DFT results

Al on N's site in free-standing monolayer h-BN | rev-vdW-DF2 (remark: the same atoms are lower as another defect; depends on the cell's size; a lower bound, as the guest's own compounds aren't counted; not checked against measurements) | formation energy of the neutral defect, B-rich, relative to face-centred cubic Al 6.15 eV | formation energy of the neutral defect, N-rich, relative to face-centred cubic Al 8.70 eV
LuPd2Si2 (#139), orientation-averaged, single crystal, diffuse surface scattering (p = 0) | RPBE + a Boltzmann size-effect model (remark: not checked against measurements; its bulk resistivity comes from a calculation that missed its lab check) | ρ(295 K) of a square wire, w = h = 5 nm 44.6 micro-ohm cm | ρ(295 K) of a square wire, w = h = 10 nm 31.8 micro-ohm cm | ρ(295 K) of a square wire, w = h = 20 nm 25.3 micro-ohm cm | ρ(295 K) of a square wire, w = h = 50 nm 21.6 micro-ohm cm
zinc-blende InP (F-43m), vanadium (V, which isn't a vacancy) on In's site | r2SCAN+rVV10 | unpaired electron count at charge +1 1 | unpaired electron count at charge 0 2 | V local moment for q = +1 (PAW sphere) 1.18 μB | V local moment for q = 0 (PAW sphere) 1.85 μB
alpha-titanium (#194), Re-vacancy pair (ReTi–VTi), at the global minimum of its migration energy profile | RPBE (remark: a rival form or path lies close; the same calculation in PBEsol missed its lab check) | Ω_rel -11.7 Å³